Calculations on Sn2Ge3C [P3m1] (+2.4% biaxial strain parallel to (10-10), zero out-of-plane strain) with PBEsol yield a mean density of states in a window of roughly ±0.2 eV centred on E_F of 0.121 states/eV per atom, an E(ε) − E(0) of 13.09 meV/atom and an avg. in-plane stress (+ = tension) of 3.668 GPa.
With PBEsol, we obtain for WNbSiN [Pmm2] (remark: without LO-TO splitting) a top zone-centre optical mode of 550 cm⁻¹.